First-principles data

crystal & symmetry & system & method & ionization potential [eV] \\
\hline
Ge$_{2}$N$_{4}$Si (010) & P2$_{1}$/m, monoclinic & 7.6 Å thick film & DFT-PBEsol & 5.94 \\